transition-state theory on RPBE//r²SCAN+rVV10 run on clean Ge(001)-2×1, reaction B(CH3)3(g) → B(CH3)2* + CH3* (dissociative adsorption; the two halves go to the two atoms of one dimer) at whichever two nearby dimer atoms give the lowest path (bare Ge and bare Ge), 2.56 nm² cell (remark: r2SCAN+rVV10 missed its lab check on barriers) finished: log10 of the number of barrier crossings per second per free site from the gas at 1 Torr, 300 °C = -9.5, log10 of the number of barrier crossings per second per free site from the gas at 1 Torr, 400 °C = -8.1, log10 of the number of barrier crossings per second per free site from the gas at 1 Torr, 500 °C = -6.9
transition-state theory on r²SCAN+rVV10 run on F-covered α-cristobalite SiO2(101), 4.9 F per nm², ligand transfer F* + HfCl4 → Cl* + HfFCl3, which hands Cl to a top Si atom (originally bonded to 3 O and 1 F), periodic surface cell, 1.63 nm² in area (remark: this method missed its lab check on barriers; a higher saddle may lie on the way) finished: common logarithm of the reaction frequency per free site in s⁻¹ at 150 °C, gas supplied at 1 Torr = -7.0, common logarithm of the reaction frequency per free site in s⁻¹ at 250 °C, gas supplied at 1 Torr = -5.7, common logarithm of the reaction frequency per free site in s⁻¹ at 350 °C, gas supplied at 1 Torr = -4.7, log10(k/s⁻¹) from the adsorbed state at 150 °C = 0.1, log10(k/s⁻¹) from the adsorbed state at 250 °C = 2.3, log10(k/s⁻¹) from the adsorbed state at 350 °C = 3.8